r2SCAN gives Pd3Te4 (C2/m) a shear modulus of 24 GPa and a Young's modulus of 66 GPa.

r2SCAN gives CuTa$_{15}$Si$_6$N$_{24}$ (P$\bar{6}$2m, No. 189) a formation energy from the elements of -1.23 eV atom⁻¹.

r2SCAN predicts that the (100) surface of Pt3AlGeSi (P21/c) has a surface formation energy of 1.18 J m⁻².

r2SCAN gives Ni$_4$Al$_3$Ge (Im$\bar{3}$m, No. 229) a formation energy from the elements of -0.52 eV atom⁻¹.

r2SCAN predicts that Ag$_3$PO$_4$ (P$\bar{4}$3n, No. 218) has a theoretical band gap E$_g$ of 0.54 eV.

r2SCAN+U+rVV10 gives V2OF8 (P-1) a cell volume per atom of 12.3 Å³/atom.

r2SCAN predicts that a (10$\bar{1}$1)-oriented surface of Sr$_3$Ca$_3$Sc$_2$Ir$_2$O$_{12}$ (R32, No. 155) (remark: may be polar) has a surface formation energy of 1.48 J m⁻².

r2SCAN predicts that CuNiTe$_2$ (P3m1, No. 156) has a density of 6.68 g/cm3, a cohesive energy E$_c$ of 3.37 eV atom⁻¹ and a density of states at the Fermi level of 0.693 per eV per atom.